Calculated properties

At the HSE06 (partly with r2SCAN force constants) + T-matrix and Boltzmann transport level, the F_Se defect in sphalerite zinc(II) selenide (charge +1, F relaxed off the site, no free-carrier scattering, 1e20 defects/cm³, 300 K, relaxation-time approximation) (remark: the same calculation in r2SCAN missed its lab check on dopants that give free carriers; the defect's scattering is probably a little low) shows a ν at 50% cumulative κ_L of 1.2 THz and a Λ_ph at 50% cumulative κ_ph of 56 nm.

At the PBEsol (partly with r2SCAN force constants) + T-matrix and Boltzmann transport level, the Re_Mg defect in rock-salt magnesia (charge -1, no free-carrier scattering, 1e20 defects/cm³, 300 K, relaxation-time approximation) (remark: the same calculation in r2SCAN missed its lab check on dopants that give free carriers; the defect's scattering is probably a little low) shows a ν at 50% cumulative κ_L of 7.0 THz and a Λ_ph at 50% cumulative κ_ph of 15 nm.